Simulation summary

the reactant complex of the gas-phase protolysis NiCl2 + HI → NiClI + HCl, triplet by ωB97X-D3(BJ) => entropy at 298 K and 1 bar relative to the separated reactants -105.2 J/(mol K), total Hirshfeld charge on the first reactant's atoms -0.29 e, net spin population on the first reactant's atoms 1.90
reactant complex of the gas-phase ligand exchange Al(CH3CH(CH3)O)(CH3)2 + SiCl(CH3)3 → Al(CH3)2Cl + Si(CH3)3(OCH(CH3)2), in the singlet electronic state by ωB97X-D3(BJ) => entropy at 298 K and 1 bar relative to the separated reactants -186.7 J/(mol K), total Hirshfeld charge on the first reactant's atoms -0.22 e
precursor complex in the gas-phase ligand metathesis of CuI with SiH(CH3)3 giving CuH and SiI(CH3)3, in the singlet electronic state by ωB97X-D3(BJ) => entropy at 298 K and 1 bar relative to the separated reactants -132.7 J/(mol K), Cu-Si distance (additional bond between the two reactants) 2.51 Å, Cu-Si Mayer bond order (additional bond between the two reactants) 0.38, total Hirshfeld charge on the first reactant's atoms -0.14 e
intermediate formed when Al(C2H5)2F undergoes gas-phase ligand exchange with Zn(C2H5)2 to yield Al(C2H5)3 and Zn(C2H5)F, multiplicity 1, old and new bonds coexisting, off-pathway by ωB97X-D3(BJ) => entropy at 298 K and 1 bar relative to the separated reactants -196.1 J/(mol K), total Hirshfeld charge on the first reactant's atoms -0.20 e
encounter complex in the gas-phase protolytic reaction of ReCl5 with HCOOH yielding Re(HCOO)Cl4 and HCl, S = 1 by ωB97X-D3(BJ) (ωB97X-V for some structures) => entropy at 298 K and 1 bar relative to the separated reactants -158.0 J/(mol K)
encounter complex of RhCl3 and H2O en route to the oxidative-addition product RhH(OH)Cl3 in the gas phase, in the singlet electronic state by ωB97X-D3(BJ) (remark: a ground state's spin is unsure) => entropy at 298 K and 1 bar relative to the separated reactants -144.3 J/(mol K)
precursor complex in the gas-phase ligand metathesis of RuO(CH3)2F2 with Al(CH3)3 giving RuO(CH3)3F and Al(CH3)2F, in the singlet electronic state by ωB97X-D3(BJ) => entropy at 298 K and 1 bar relative to the separated reactants -172.9 J/(mol K), total Hirshfeld charge on the first reactant's atoms 0.30 e
the product complex of the gas-phase ligand exchange SiHCl3 + In(CH3)3 → SiHCl2CH3 + In(CH3)2Cl, singlet by ωB97X-D3(BJ) => entropy at 298 K and 1 bar relative to the separated reactants -161.7 J/(mol K), Cl-In distance (additional bond between the two reactants) 2.83 Å, Cl-In Mayer bond order (additional bond between the two reactants) 0.21, total Hirshfeld charge on the first reactant's atoms -0.18 e